DFT results

When perovskite SrTiO3 with 1 Ti replaced by Zr in a supercell of 4 formula units ((111) film clamped to the lattice of SrRuO3, space group P1, pseudocubic axes a ≤ b ≤ c, single domain at 0 K and fixed strain) is calculated with PBEsol (remark: the same calculation in r2SCAN+rVV10 missed its lab check; functionals disagree over twofold along one direction; for one orientation of the dopants; the cell is polar, so this may be a frozen ferroelectric's response; omits the quantum motion that keeps real SrTiO3 non-polar), the average total (electronic + ionic) dielectric constant is 120, the out-of-plane ε(0) is 128, the static k-value in the a direction is 158, the static relative permittivity along the b axis is 148 and the c-axis static dielectric constant is 52.6.

We ran LDA on polar orthorhombic (Pca21) ZrO2 with Gd on 12.5% of the cation sites, Ge on 6.25% of the cation sites and compensating vacancies on 3.12% of the O sites (stress-free, one quasi-random Zr26Gd4Ge2O62 cell) (remark: the polar phase is strongly distorted) and found that its average clamped static dielectric constant is 29.6, its static dielectric tensor component ε_11 at fixed strain, with 1 along the long axis a is 21.7, its b-axis static k value at fixed strain is 27.6 and its ε_33^S (static, polar axis c) is 39.5.